DFT results

Q: What does HISS give for substitutional nitrogen (N_O) with additional hydrogen near the a-Al2O3/a-InGaZnO4 heterointerface (at a depth of 2.5 Å in amorphous InGaZnO4 from interface 1) (remark: one site in one model; the passivant doesn't stay bonded at the defect; includes a wider rearrangement of the stack; the same calculation in HSE06 missed its lab check)?
A: The Et − Ev (+4/0), a-InGaZnO4 is 2.17 eV.

Task: estimate the TASK result for N in place of O with additional F near the interface of amorphous SiO2 atop amorphous InGaZnO4 in model 2 (at a depth of 3.5 Å in amorphous InGaZnO4 from interface 1) (remark: one site in one model; a metastable level in HSE06; the glass itself may hold the carrier; includes a wider rearrangement of the stack; the same calculation in HSE06 missed its lab check).
Answer: Et − Ev (+1/0), a-InGaZnO4 1.61 eV, Et − Ev (0/-1), a-InGaZnO4 1.64 eV and Et − Ev (-1/-2), a-InGaZnO4 0.55 eV

Task: estimate the TASK result for extra O atom at an interstitial site near the amorphous HfO2/amorphous InGaZnO4 interface (within amorphous InGaZnO4, 1.4 Å off interface 1, attached to 1 O in charge state q = +2, to 1 Ga and 3 Zn in charge state q = -2) (remark: one site in one model; one charge is only metastable; the glass itself may hold the carrier; the defect moves or rebonds away from this site; the same calculation in HSE06 missed its lab check).
Answer: Et − Ev (+1/0), a-InGaZnO4 -0.13 eV